Calculations on tetragonal Ru5Co (P4/mmm, no. 123) with DFT (r2SCAN) yield a net magnetic moment μ of 0.00 μ_B/atom.
Calculations on FeO2 (P42nm) (+0.8% uniaxial strain along [100]) with PBE0 yield a net magnetic moment μ of 0.00 μ_B/atom.
Calculations on Fe2MnPd (Cmmm) with DFT (r2SCAN) (remark: not the ground state) yield a net magnetic moment μ of 2.53 μ_B/atom.
Calculations on tetragonal YMnSi (P4/nmm, no. 129) with vdW-DF-cx yield a net magnetic moment μ of 0.62 μ_B/atom.